| compound | symmetry | case | functional | result |
|---|---|---|---|---|
| LaYAg₃Zn | Cm, monoclinic | (100) biaxial strain, ε = +1% | PBEsol | D(E) averaged from about 0.2 eV below to about 0.2 eV above E_F 0.699 states/eV per atom; strain energy per atom 0.947 meV/atom; mean in-plane stress σ_∥ (positive = tensile) 0.782 GPa |
| Pt2RhAl3 | P4/mmm | - | LDA | D(E) averaged from about 0.2 eV below to about 0.2 eV above E_F 0.405 states/eV per atom |
| Sc₂GaZn | Fm3̄m, cubic | - | LDA | D(E) averaged from about 0.2 eV below to about 0.2 eV above E_F 0.662 states/eV per atom; mean Fermi speed 2.973 10⁵ m/s |
| Mo₂Ga₂C | P6₃/mmc, hexagonal | +1.6% uniaxial strain parallel to [0001] | rSCAN | D(E) averaged from about 0.2 eV below to about 0.2 eV above E_F 0.390 states/eV per atom |